Calculated properties

Ca$_{2}$PbSnTe$_{4}$ in R$\bar{3}$m; GLLB-SC; calculated minimum direct gap minus fundamental gap from GLLB-SC: 0.00 eV